{"formula": "CaLa2Bi2HfO4", "sg": "No. 38", "xc": "r2SCAN", "width of the clear window above the lowest plasmon [eV]": 0.00, "width of the hyperbolic range of photon energy [eV]": 1.59, "chroma C*": 20, "lightness L*": 49, "redness a*": 17, "yellowness b*": -9}
{"formula": "Y4TaN5", "sg": "No. 12", "xc": "r2SCAN", "width of the clear window above the lowest plasmon [eV]": 0.55, "width of the hyperbolic range of photon energy [eV]": 0.00, "chroma C*": 43, "lightness L*": 48, "redness a*": 43, "yellowness b*": 2}